Calculated properties

crystal & symmetry & system & theory & remark & result \\
\hline
orthorhombic NbO8Ti2W & Cmm2 & neutral Nb antisite on the Ti site (site 2 of 2), 24-atom simulation cell & HSE06 & - & density of states within about 0.4 eV of the Fermi level 0.241 states/eV per atom \\
BaCaS2 & P63/mmc & (11-20) surface, 4.2 Å film & PET-OMat-S (machine-learned potential) & - & surface energy 0.48 J/m² \\
Pb$_3$Zn$_2$S$_2$Te$_3$ & Cm, no. 8 & - & PBEsol & - & formation energy -0.34 eV per atom \\
MgCd$_5$S$_4$Te$_2$ & Cm, no. 8 & Cu$_\text{Cd}$ (site 3 of 5), 1 in 15 & HSE06 & doubtful & substitution energy 1.51 eV \\
CdZnTe$_2$ & Pmc2$_1$, no. 26 & - & PET-MAD-S 1.6+D3(BJ) (machine-learned potential) & - & volume 31.1 Å³ per atom \\
MnPt3Cu & Cmcm & (001) surface, 7.7 Å film & PBEsol & not the ground state & density of states within about 0.2 eV of the Fermi level 0.839 states/eV per atom; spin polarisation near the Fermi level 22.31 %; largest spin moment on one atom 3.950 μB \\
Zr$_4$RuN$_2$ & Cmcm, no. 63 & F$_\text{N}$, 1 in 8 & PBEsol & doubtful: it relaxed to a cell whose proportions differ from the given one's by over 8% & substitution energy -0.11 eV \\
Sb2SnTe3Se2 & P1 & - & r2SCAN & doubtful: it includes the strain energy of another functional's geometry & energy of mixing from Sb2SnSe5 and Sb2SnTe5 in the P1 structure -9.183 meV/atom \\
FeCoRu$_2$Ga$_4$ & I4mm, no. 107 & - & PBEsol & - & net magnetic moment 0.13 μB per atom \\
La$_4$As$_2$TeS(110) surface & Imma, no. 74 & 9.2 Å film & HSE06 & doubtful & density of states within about 0.2 eV of the Fermi level 0.272 states/eV per atom \\
Pb7SnSe8 & P-1 & neutral Se vacancy (site 3 of 4), 32-atom cell & HSE06 & - & mean outward shift of the defect site's first shell of neighbours -0.081 Å; largest shift of a host atom 0.114 Å \\
Pt$_2$PdGe & Fmmm, no. 69 & neutral V$_\text{Pt}$ (13-fold site), 32-atom cell, from the pure elements & PBEsol & - & formation energy 0.93 eV \\
CaMgS$_2$(001) surface & Cmcm, no. 63 & 8.2 Å film & rev-vdW-DF2 & - & electron affinity 2.42 eV \\
Hf$_2$CrSi$_2$ & P4/mbm, no. 127 & - & N12 & - & density of states within about 0.4 eV of the Fermi level 0.545 states/eV per atom \\
CsCl-type RuSi & Pm-3m & Re substituting for Si, 1 in 16 & MACE-MPA-0 (machine-learned potential) & - & substitution energy 2.95 eV \\
Mg$_3$Cd$_3$Zn$_2$O$_8$ & C2/m, no. 12 & - & HSE06 & - & calculated widest gap near the Fermi level 2.697 eV; calculated gap between filled and empty levels 2.697 eV \\
Al$_5$BN$_3$As$_3$ & P3m1, no. 156 & neutral V$_\text{Al}$ (site 5 of 5), 48-atom cell & HSE06 & - & density of states within about 0.4 eV of the Fermi level 0.061 states/eV per atom \\
MgZn$_3$S$_2$Se$_2$ & R3m, no. 160 & neutral V$_\text{S}$ (next to 4 Zn), 32-atom cell & PBE0 & - & calculated widest gap near the Fermi level 3.099 eV; calculated gap between filled and empty levels 3.099 eV \\
Hf$_3$VO$_8$ & C2/m, no. 12 & neutral H$_\text{i}$, 36-atom cell & r2SCAN & - & net spin moment of the cell 4 μB; largest spin moment on one atom 1.547 μB \\
Sc$_2$WBiO$_8$ & Cmmm, no. 65 & S$_\text{O}$ (next to 2 Sc and 1 W), 1 in 16 & r2SCAN & - & substitution energy 3.90 eV \\
HgI$_2$Cl & P1, no. 1 & - & rVV10 & - & calculated widest gap near the Fermi level 1.510 eV; calculated gap between filled and empty levels 1.510 eV \\
Sr4Zn & I4/m & (101) surface, 11.2 Å film & r2SCAN & - & calculated band gap 0.00 eV \\
MgScS$_2$ & R-3m, no. 166 & - & r2SCAN+D3(BJ)-ATM & - & formation energy -1.92 eV per atom \\
HfZrAu$_2$Ge$_4$ & P4mm, no. 99 & - & r2SCAN & - & density of states within about 0.4 eV of the Fermi level 0.400 states/eV per atom \\